Within DFT-r2SCAN, the neutral Va_K defect in CsKSi2 (cesium potassium silicide) (R3, no. 146) is found to have a total magnetic moment change ΔM upon vacancy formation of 1 μB. Within r2SCAN+rVV10, a neutral Se vacancy in ZnSc2Se4 (Pnma) is found to have a total magnetic moment change ΔM upon vacancy formation of 0.00 μB. Within DFT-r2SCAN, the neutral Va_O defect in Dy2ScAlO6 (dysprosium scandium aluminum oxide) (P21/c, no. 14) (remark: 4f moments left out) is found to have a total magnetic moment change ΔM upon vacancy formation of 0.00 μB. Within r2SCAN+rVV10, the neutral Va_Zn defect in ZnTe (zinc telluride) (F-43m, no. 216) is found to have a total magnetic moment change ΔM upon vacancy formation of 0.00 μB. Within DFT-r2SCAN, the neutral Va_Si defect in Si2As2H7 (P-1, no. 2) is found to have a total magnetic moment change ΔM upon vacancy formation of 0.00 μB. Within DFT-r2SCAN, the neutral Va_Cu defect in CuNiMn2S4 (copper nickel manganese sulfide) (I-42m, no. 121) is found to have a total magnetic moment change ΔM upon vacancy formation of -1 μB. Within r2SCAN+rVV10, the neutral Va_Zn defect in Zn2GeTe4 (I-4, no. 82) is found to have a total magnetic moment change ΔM upon vacancy formation of 2 μB. The neutral Va_N defect in Zr5Nb3N8 (zirconium niobium nitride) (Im-3m, no. 229) was studied in DFT-PBEsol, where its total magnetic moment change ΔM upon vacancy formation equals 0.00 μB. Within r2SCAN+rVV10, a neutral Te vacancy in Li4MgCdAs2Te (P3m1) is found to have a total magnetic moment change ΔM upon vacancy formation of 0.00 μB. Within DFT-r2SCAN, a neutral O vacancy in CsZn4(BO3)3 (P2/c) is found to have a total magnetic moment change ΔM upon vacancy formation of 0.00 μB. The neutral Va_C defect in HfZrC (hafnium zirconium carbide) (R3m, no. 160) was studied in DFT-r2SCAN, where its total magnetic moment change ΔM upon vacancy formation equals 0.00 μB. Within r2SCAN+rVV10, the neutral Va_Se defect in Li8Cd2As2Se3 (R-3m, no. 166) is found to have a total magnetic moment change ΔM upon vacancy formation of 0.00 μB. The neutral Va_O defect in InAl(BO3)2 (R32, no. 155) was studied in DFT-r2SCAN, where its total magnetic moment change ΔM upon vacancy formation equals 0.00 μB. Within DFT-r2SCAN, a neutral Ni vacancy in NiPtZn2 (P4/mmm) is found to have a total magnetic moment change ΔM upon vacancy formation of 0.00 μB. A neutral O vacancy in Ag7V8O24 (P2) was studied in DFT-r2SCAN, where its total magnetic moment change ΔM upon vacancy formation equals -1.55 μB. Within DFT-r2SCAN, the neutral Va_O defect in RuTa2O6 (ruthenium tantalum oxide) (P42/mnm, no. 136) is found to have a total magnetic moment change ΔM upon vacancy formation of 0.00 μB.